First-principles data

Within r²SCAN, monoclinic Pd2Ca3Ge4 (space group C2/m) is found to have a per-atom electron population of the occupied Pd(4d) states of 9.4, a band center ε_4d − E_F of occupied Pd states of -3.44 eV, a per-atom electron population of the occupied Ge(4s) states of 1.6, a band center ε_4s − E_F of occupied Ge states of -8.47 eV, a per-atom electron population of the occupied Ge(4p) states of 3.3 and a band center ε_4p − E_F of occupied Ge states of -2.64 eV. cubic AlY4Sb (space group F-43m) was studied in r²SCAN, where its per-atom electron population of the occupied Y(4d) states equals 2.1, its band center ε_4d − E_F of occupied Y states equals -1.51 eV, its per-atom electron population of the occupied Al(3p) states equals 2.4, its band center ε_3p − E_F of occupied Al states equals -1.74 eV, its per-atom electron population of the occupied Sb(5s) states equals 1.5 and its band center ε_5s − E_F of occupied Sb states equals -9.87 eV.